Simulation summary

[r2SCAN+rVV10] La4CuIn3 [Pmm2]: ΔEf = -0.46 eV/atom
[r2SCAN meta-GGA] In3ZnAsS4 [P1]: ΔEf = -0.72 eV/atom
[rSCAN] KNa2As [Fm-3m]: ΔEf = -0.49 eV/atom
[r2SCAN+rVV10] P4Se3 [R-3m]: ΔEf = 0.12 eV/atom
[DFT (PBEsol)] NiMn2Co [P4/mmm] (remark: not the ground state): ΔEf = 0.02 eV/atom
[DFT (PBEsol)] ordered MgGe2S1.5Se1.5 [Cm]: ΔEf = -0.59 eV/atom
[DFT (PBEsol)] Ta3Te [Pm-3n]: ΔEf = 0.02 eV/atom
[MACE-MPA-0 (machine-learned potential)] V4NbTi [F-43m]: ΔEf = -0.01 eV/atom
[r2SCAN meta-GGA] SrTa2O6 [P-31m]: ΔEf = -3.28 eV/atom
[r2SCAN+D3(BJ)] AsPO2F6 [P-1]: ΔEf = -2.37 eV/atom
[HSE06+D3(BJ)] HfSe2Br2 [C2/m]: ΔEf = -1.34 eV/atom
[DFT (PBEsol)] HfTaF6 [Fm-3m] (remark: doubtful: a missing or small moment may come from starting with too little spin, or none): ΔEf = -2.77 eV/atom